When unstrained CuMnSb (cubic, F-43m) is measured, the ordered moment is 3.9 μB (for Mn, 4.2 K). WC gives tetragonal CuMnSb in I-4m2 (+2% isotropic strain within the (001) plane) a density of states N(E) averaged over approximately E_F ± 0.4 eV of 0.374 states/eV per atom and a largest local spin magnetic moment μ_spin of 3.972 μ_B.
r²SCAN predicts that orthorhombic Nb3VO8 in Cmmm (remark: not the ground state) has a density of states N(E) averaged over approximately E_F ± 0.4 eV of 0.286 states/eV per atom and a spin polarization near E_F of 59.35 %.
PBE gives monoclinic ordered PdSe1.5S0.5 in Pc (P = 1 GPa) a density of states N(E) averaged over approximately E_F ± 0.4 eV of 0.316 states/eV per atom.
PBEsol gives hexagonal MoCrB4 in P6/mmm (+0.75% axial strain in the [1-100] direction) a density of states N(E) averaged over approximately E_F ± 0.4 eV of 0.481 states/eV per atom and a largest local spin magnetic moment μ_spin of 1.744 μ_B.
PBEsol gives trigonal ordered ZrSe1.5Te0.5 in P-3m1 a density of states N(E) averaged over approximately E_F ± 0.4 eV of 0.237 states/eV per atom.
PBE predicts that orthorhombic W2MoS9 in Cmmm (P = 4.5 GPa) has a density of states N(E) averaged over approximately E_F ± 0.4 eV of 0.627 states/eV per atom.
PBE gives tetragonal ordered AuAl1.25Ga0.75 in P-42m (ordered, space group P-42m, 58% unlike pairs) a density of states N(E) averaged over approximately E_F ± 0.4 eV of 0.332 states/eV per atom and a relative energy vs. P-43m ordering of 1.943 meV/atom.
PBEsol predicts that FeGeSi in Cmmm (-3% biaxial strain in the (001) plane, other dimensions held) has a density of states N(E) averaged over approximately E_F ± 0.4 eV of 0.480 states/eV per atom, a spin polarization near E_F of -28.63 %, a largest local spin magnetic moment μ_spin of 1.001 μ_B and a direction-averaged in-plane stress σ_ip (positive for tension) of -15.37 GPa.
LDA gives rhombohedral CoNiSi4 in R-3m (+2% [11-20] uniaxial strain, lateral dimensions fixed) a density of states N(E) averaged over approximately E_F ± 0.4 eV of 0.225 states/eV per atom.
PBE predicts that orthorhombic Fe7PdB4 in Amm2 (P = 2.5 GPa) has a density of states N(E) averaged over approximately E_F ± 0.4 eV of 0.712 states/eV per atom, a spin polarization near E_F of -22.04 % and a largest local spin magnetic moment μ_spin of 2.157 μ_B.
LDA+SOC gives TiTaGeSi3 in C222 (-4.5% biaxial strain in the (010) plane) a density of states N(E) averaged over approximately E_F ± 0.4 eV of 0.304 states/eV per atom.
optB88-vdW predicts that monoclinic Fe3Ni3Se8 in C2/m (ε_biax = -4.5% in the (001) plane, all other strains zero) has a density of states N(E) averaged over approximately E_F ± 0.4 eV of 0.730 states/eV per atom, a spin polarization near E_F of -9.28 % and a largest local spin magnetic moment μ_spin of 0.597 μ_B.
PBEsol predicts that cubic Cu6FeGeS8 in F-43m (-2.4% isotropic strain within the (001) plane) has a density of states N(E) averaged over approximately E_F ± 0.4 eV of 0.506 states/eV per atom, a spin polarization near E_F of 6.81 %, a largest local spin magnetic moment μ_spin of 2.429 μ_B, an energy relative to the unstrained structure of 5.030 meV/atom and a direction-averaged in-plane stress σ_ip (positive for tension) of -1.830 GPa.
LAK gives α-AgF2 in Pbca (-3% uniaxial strain along [100], other dimensions held) a density of states N(E) averaged over approximately E_F ± 0.4 eV of 0.537 states/eV per atom.
PBE gives cubic Mn3InC in Pm-3m (FM spin arrangement) a density of states N(E) averaged over approximately E_F ± 0.4 eV of 0.897 states/eV per atom, a spin polarization near E_F of -30.52 % and a largest local spin magnetic moment μ_spin of 1.435 μ_B.
PBEsol predicts that trigonal AuAgSn2 in P3m1 (cell parameters taken from AuCuSn2) has a density of states N(E) averaged over approximately E_F ± 0.4 eV of 0.308 states/eV per atom.